With PBEsol on HSE06 geometries, we obtain for the Fe_Ga-S_O associate in β-Ga₂O₃ (charge 0, spin 5/2, on the O site with 3 Ga at a mean 1.91 Å and the Ga site with 6 O at a mean 2.00 Å, about C1 symmetry, nucleus: O with 2 Ga at 1.83 to 1.93 Å and 1 Fe at 1.97 Å, 1.97 Å from the atom with the most spin) an isotropic hyperfine interaction with the oxygen-17 nucleus of -15.5 MHz, a ¹⁷O anisotropic HFCC A_aniso (A∥ = A_iso + 2A_aniso) of -2.28 MHz, a ¹⁷O nuclear quadrupole coupling e²Qq/h of 4.03 MHz and a ∫(ρ↑ − ρ↓) dV over the atom's Voronoi cell of 0.173 electrons.
With DD-PBE0 on HSE06 geometries, we obtain for the F_O-Ti_Hf associate in ordered Hf₀.₅Zr₀.₅O₂ (Pc) (polar orthorhombic phase, Hf and Zr in alternate (001) planes, charge +2, spin 1/2, on the O site with 1 Hf and 2 Zr at a mean 2.11 Å, about C1 symmetry, nucleus: O with 1 Ti at 2.10 Å, 1 Hf at 2.16 Å, 1 O at 2.22 Å and 1 Zr at 2.36 Å, with the most spin) an isotropic hyperfine interaction with the oxygen-17 nucleus of -58.3 MHz, a ¹⁷O anisotropic HFCC A_aniso (A∥ = A_iso + 2A_aniso) of -89.8 MHz, a ¹⁷O nuclear quadrupole coupling e²Qq/h of -8.24 MHz and a ∫(ρ↑ − ρ↓) dV over the atom's Voronoi cell of 0.572 electrons.
With r2SCAN on HSE06 geometries, we obtain for the La_Al-Mg_Al associate in alpha-Al₂O₃ (R-3c) (charge 0, spin 1/2, about C1 symmetry, nucleus: O with 3 Al at 1.86 to 1.97 Å, 1 O at 2.12 Å and 1 Mg at 2.27 Å, with the most spin) (remark: in a test radical the isotropic part was over 25% off the all-electron value) an isotropic hyperfine interaction with the oxygen-17 nucleus of -78.8 MHz and a ¹⁷O anisotropic HFCC A_aniso (A∥ = A_iso + 2A_aniso) of -71.7 MHz.
Calculations on Li on Mg's site next to Sc on Mg's site in MgO (Fm-3m) (charge +1, spin 1/2, about Cs symmetry, nucleus: O with 6 Mg at 2.08 to 2.14 Å, 2.93 Å from the atom with the most spin, mean of 2 alike) with HSE06 (remark: HSE06, which gave the structure, may spread the hole too far) yield an isotropic hyperfine interaction with the oxygen-17 nucleus of -2.46 MHz, a ¹⁷O anisotropic HFCC A_aniso (A∥ = A_iso + 2A_aniso) of -7.42 MHz, a ¹⁷O nuclear quadrupole coupling e²Qq/h of -0.99 MHz, an asymmetry parameter η of 0.33, a ∫(ρ↑ − ρ↓) dV over the atom's Voronoi cell of 0.042 electrons and a s contribution to the site's PAW-sphere spin magnetisation of 0.001 electrons.
With DD-PBE0 on HSE06 geometries, we obtain for the Si_Hf-v_O associate in zircon-type HfO₄Si (charge -1, spin 1/2, about C1 symmetry, nucleus: O with 2 Si at 1.65 to 1.75 Å and 1 Hf at 2.35 Å, 1.75 Å from the atom with the most spin) an isotropic hyperfine interaction with the oxygen-17 nucleus of -76.8 MHz, a ¹⁷O anisotropic HFCC A_aniso (A∥ = A_iso + 2A_aniso) of -7.95 MHz, a ¹⁷O nuclear quadrupole coupling e²Qq/h of -5.04 MHz and a ∫(ρ↑ − ρ↓) dV over the atom's Voronoi cell of 0.051 electrons.
With HSE06, we obtain for the v_O-v_Y associate in bixbyite O₃Y₂ (charge 0, spin 1/2, on the Y site with 6 O at a mean 2.28 Å, about C1 symmetry, nucleus: O with 3 Y at 2.12 to 2.22 Å, 3.28 Å from the atom with the most spin) (remark: this charge is never the stable one) an isotropic hyperfine interaction with the oxygen-17 nucleus of -2.75 MHz, a ¹⁷O anisotropic HFCC A_aniso (A∥ = A_iso + 2A_aniso) of -3.46 MHz, a ∫(ρ↑ − ρ↓) dV over the atom's Voronoi cell of 0.020 electrons and an integrated p spin density inside the atomic PAW sphere of 0.018 electrons.
Calculations on N on O's site next to interstitial H in HfO2 (Pca21) (charge -1, spin 1/2, on the O site with 3 Hf at a mean 2.10 Å, about C1 symmetry, nucleus: O with 3 Hf at 2.02 to 2.18 Å, 3.59 Å from the atom with the most spin) with HSE06 (remark: this charge is never the stable one; the electron may be partly the host's own) yield an isotropic hyperfine interaction with the oxygen-17 nucleus of -23.1 MHz, a ¹⁷O anisotropic HFCC A_aniso (A∥ = A_iso + 2A_aniso) of -4.65 MHz, a ¹⁷O nuclear quadrupole coupling e²Qq/h of 1.87 MHz, an asymmetry parameter η of 0.52, a ∫(ρ↑ − ρ↓) dV over the atom's Voronoi cell of 0.072 electrons and a s contribution to the site's PAW-sphere spin magnetisation of 0.003 electrons.
Calculations on Cl on O's site next to interstitial H in monoclinic ZrO2 (P21/c) (charge +1, spin 1/2, on the O site with 3 Zr at a mean 2.09 Å, about C1 symmetry, nucleus: O with 4 Zr at 2.14 to 2.27 Å, 2.2 Å from the atom with the most spin) with PBEsol on HSE06 geometries (remark: this charge is never the stable one) yield an isotropic hyperfine interaction with the oxygen-17 nucleus of 2.32 MHz, a ¹⁷O anisotropic HFCC A_aniso (A∥ = A_iso + 2A_aniso) of -2.50 MHz, a ¹⁷O nuclear quadrupole coupling e²Qq/h of -0.75 MHz and a ∫(ρ↑ − ρ↓) dV over the atom's Voronoi cell of 0.030 electrons.
Calculations on As on Si's site next to Sn on Si's site in α-quartz SiO2 (P3221) (charge 0, spin 1/2, about C1 symmetry, nucleus: O with 1 As at 1.74 Å and 1 Sn at 1.93 Å, 1.74 Å from the atom with the most spin) with r2SCAN on HSE06 geometries (remark: this charge is never the stable one; in a test radical the isotropic part was over 25% off the all-electron value) yield an isotropic hyperfine interaction with the oxygen-17 nucleus of -14.2 MHz and a ¹⁷O anisotropic HFCC A_aniso (A∥ = A_iso + 2A_aniso) of -5.52 MHz.
With HSE06, we obtain for the Ag_Zn-N_O associate in OZn (charge +1, spin 1/2, about Cs symmetry, nucleus: O with 1 N at 1.27 Å and 2 Zn at 2.10 Å, 1.27 Å from the atom with the most spin) (remark: this charge is never the stable one; the ground state is unsure) an isotropic hyperfine interaction with the oxygen-17 nucleus of -39.0 MHz, a ¹⁷O anisotropic HFCC A_aniso (A∥ = A_iso + 2A_aniso) of 36.1 MHz, a ¹⁷O nuclear quadrupole coupling e²Qq/h of -8.56 MHz, an asymmetry parameter η of 0.52, a ∫(ρ↑ − ρ↓) dV over the atom's Voronoi cell of 0.372 electrons and a s contribution to the site's PAW-sphere spin magnetisation of 0.006 electrons.
Calculations on a Cd_Ge center in rutile GeO₂ (charge 0, spin 1, about D2h symmetry, nucleus: O with 3 Ge at 1.88 to 1.89 Å, 4.36 Å from the atom with the most spin, mean of 2 alike) with r2SCAN on HSE06 geometries (remark: in a test radical the isotropic part was over 25% off the all-electron value) yield an isotropic hyperfine interaction with the oxygen-17 nucleus of -6.18 MHz and a ¹⁷O anisotropic HFCC A_aniso (A∥ = A_iso + 2A_aniso) of -3.81 MHz.
Calculations on a F_O center in zircon (O₄SiZr) (charge 0, spin 1/2, about Cs symmetry, nucleus: O with 1 Si at 1.63 Å and 2 Zr at 2.20 to 2.26 Å, 2.26 Å from the atom with the most spin) with PBEsol on HSE06 geometries (remark: this charge is never the stable one) yield an isotropic hyperfine interaction with the oxygen-17 nucleus of 4.70 MHz, a ¹⁷O anisotropic HFCC A_aniso (A∥ = A_iso + 2A_aniso) of -0.48 MHz and a ∫(ρ↑ − ρ↓) dV over the atom's Voronoi cell of 0.023 electrons.
With PBEsol on HSE06 geometries, we obtain for a Co_La center in hexagonal La₂O₃ (charge +3, spin 5/2, about Cs symmetry, nucleus: O with 1 Co at 1.80 Å and 3 La at 2.59 to 2.75 Å, 1.8 Å from the atom with the most spin, mean of 2 alike) (remark: a lower, rearranged state exists; not a gapped ground state in this method) an isotropic hyperfine interaction with the oxygen-17 nucleus of -9.79 MHz, a ¹⁷O anisotropic HFCC A_aniso (A∥ = A_iso + 2A_aniso) of 2.04 MHz, a ¹⁷O nuclear quadrupole coupling e²Qq/h of 1.92 MHz and a ∫(ρ↑ − ρ↓) dV over the atom's Voronoi cell of 0.454 electrons.
Calculations on a substitutional vanadium impurity at the titanium site in rutile O₂Ti (charge 0, spin 1/2, about C2v symmetry, nucleus: O with 2 Ti at 1.89 Å and 1 V at 2.16 Å, 2.16 Å from the atom with the most spin) with r2SCAN on HSE06 geometries (remark: its structure isn't quite that of the measured centre; in a test radical the isotropic part was over 25% off the all-electron value) yield an isotropic hyperfine interaction with the oxygen-17 nucleus of 0.75 MHz and a ¹⁷O anisotropic HFCC A_aniso (A∥ = A_iso + 2A_aniso) of -0.24 MHz.